Calculated properties

DFT (r2SCAN) run on CuNiCo₆Al₄ (I4/mmm, #139) (remark: doubtful: the cells may be in different spin or electronic states, so their differences needn't come from the stated change) finished: density of states within about 0.4 eV of the Fermi level = 0.676 states/eV per atom, spin polarisation near the Fermi level = -51.98 %, largest spin moment on one atom = 1.397 μB